First-principles data

Formula, Case, Functional, Remark, "ΔEB(O 1s, initial state) with respect to the pristine-film O average [eV]", Defect-induced initial-state shift in the O 1s binding energy of the same atom [eV]
amorphous indium-gallium oxide (2:1 In:Ga), "O atom (bonded to 3 In and 1 Ga; 3.17 Å from the defect) at an O vacancy (charge 0; the missing O was bonded to 2 In and 1 Ga; nearest metals In at 1.6 Å, Ga at 1.7 Å, In at 2.6 Å, In at 3.3 Å and In at 3.6 Å)", r2SCAN meta-GGA, not checked against measurements; a learned potential made the glass; with the core hole its sign may differ, 0.00, -0.17
amorphous indium-gallium oxide (1:5 In:Ga), "O atom (bonded to 3 Ga; 2.99 Å from the defect) (the higher in shift of 2 such) at an O vacancy holding one H (charge +1; as H on metal; the missing O was bonded to 1 In and 2 Ga; nearest metals Ga at 2.0 Å, In at 2.1 Å, Ga at 3.0 Å, Ga at 3.1 Å and Ga at 3.6 Å)", r2SCAN meta-GGA, "not checked against measurements; a learned potential made the glass; without the cell's charged background, about 0.2 eV higher per unit of positive charge; with the core hole its sign may differ", 0.71, 0.08
amorphous indium-zinc oxide (5:1 In:Zn), "O atom (bonded to 4 In and 1 Zn; 3.06 Å from the defect) at interstitial H (charge +1; as a hydroxyl; nearest metals Zn at 2.4 Å, In at 2.6 Å, Zn at 2.7 Å, In at 2.7 Å and In at 2.8 Å)", r2SCAN meta-GGA, "not checked against measurements; a learned potential made the glass; without the cell's charged background, about 0.2 eV higher per unit of positive charge; with the core hole its sign may differ", 0.34, 0.15
"In-Ga-Zn oxide (amorphous, 4:2:3 metal atomic ratio)", "O atom (bonded to 3 In and 1 Ga; 3.40 Å from the defect) at an O vacancy with one H 3.4 Å away (charge -1; as H on metal; the missing O was bonded to 1 In, 1 Ga and 2 Zn; the metals nearest to the vacant site are In at 1.4 Å, In at 2.1 Å, In at 2.1 Å, Zn at 3.0 Å and Ga at 3.4 Å)", r2SCAN meta-GGA, "not checked against measurements; a learned potential made the glass; metals trap two of the electrons, and in HSE06 such forms are almost never as stable as charge +1; without the cell's charged background, about 0.2 eV higher per unit of positive charge; with the core hole its sign may differ", 0.27, -0.13
amorphous In-Ga-Zn oxide (In:Ga:Zn = 1:3:6), "O atom (of a hydroxyl; neighbours Zn at 1.90 Å (which has 4 O), Zn at 2.21 Å (5 O), In at 2.30 Å (6 O); H at 0.997 Å; 1.0 Å from the defect) at interstitial H (charge -1; as a hydroxyl; nearest metals Zn at 2.3 Å, Zn at 2.4 Å, Ga at 2.6 Å, Zn at 2.6 Å and In at 3.0 Å)", r2SCAN meta-GGA, "not checked against measurements; a learned potential made the glass; metals trap two of the electrons, and in HSE06 such forms are almost never as stable as charge +1; includes a lasting rearrangement of the glass; without the cell's charged background, about 0.2 eV higher per unit of positive charge; with the core hole its sign may differ", -0.35, -0.46
Ga₂O₃ in the amorphous state, "O atom (bonded to 3 Ga; 2.85 Å from the defect) at interstitial H (charge +1; as a hydroxyl; nearest metals Ga at 2.3 Å, Ga at 2.3 Å, Ga at 2.5 Å, Ga at 2.5 Å and Ga at 3.1 Å)", r2SCAN meta-GGA, "not checked against measurements; a learned potential made the glass; without the cell's charged background, about 0.2 eV higher per unit of positive charge; with the core hole its sign may differ", -0.51, 0.44
"In-Ga-Zn oxide (amorphous, 3:2:1 metal atomic ratio)", "O atom (bonded to 3 In and 1 Zn; 3.96 Å from the defect) at interstitial H (charge +1; as a hydroxyl; nearest metals In at 2.5 Å, Zn at 2.5 Å, Zn at 2.8 Å, In at 2.9 Å and In at 3.0 Å)", r2SCAN meta-GGA, "not checked against measurements; a learned potential made the glass; without the cell's charged background, about 0.2 eV higher per unit of positive charge; with the core hole its sign may differ", 0.37, -0.21
amorphous gallium-zinc oxide (5:1 Ga:Zn), "O atom (bonded to 2 Ga and 1 Zn; 3.43 Å from the defect) at an O vacancy (charge +2; the missing O was bonded to 3 Ga; nearest metals Ga at 2.3 Å, Ga at 2.3 Å, Ga at 2.9 Å, Ga at 3.0 Å and Zn at 3.3 Å)", r2SCAN meta-GGA, "not checked against measurements; a learned potential made the glass; includes a lasting rearrangement of the glass; without the cell's charged background, about 0.2 eV higher per unit of positive charge; with the core hole its sign may differ", -0.11, 0.08